Calculated properties

Zr₁₀AlSn₅ (C2/m, #12) (small pair separation) was studied in r2SCAN meta-GGA, where its minimum Al–Al separation equals 3.481 Å.